the reaction Si(CH3)3(OH)* → Si(CH3)2(OH)* + CH3* on Mo(110)
functional: harmonic transition-state theory on r²SCAN+rVV10//rev-vdW-DF2
remark: the same calculation in rev-vdW-DF2 missed its lab check on barriers; the saddle is mainly another motion than the bond's breaking
log10(k1/s⁻¹), forward step, T = 200 °C: 4.6
log10(k1/s⁻¹), forward step, T = 300 °C: 5.7
log10(k1/s⁻¹), forward step, T = 400 °C: 6.5
log10 of the reverse rate constant in s⁻¹ at 300 °C, per site at unit coverages: -2.7
log10 γ at 300 °C, γ = reaction probability per gas-surface collision: -1.3

decomposition of surface-bound N2H4 to 2 surface-bound NH2 fragments on the Rh(111) facet
functional: harmonic transition-state theory on optB88-vdW//rev-vdW-DF2
remark: the same calculation in rev-vdW-DF2 missed its lab check on barriers
log10(k1/s⁻¹), forward step, T = 200 °C: 10.4
log10(k1/s⁻¹), forward step, T = 300 °C: 10.9
log10(k1/s⁻¹), forward step, T = 400 °C: 11.2
log10 of the reverse rate constant in s⁻¹ at 300 °C, per site at unit coverages: -1.1
log10 γ at 300 °C, γ = reaction probability per gas-surface collision: 0.0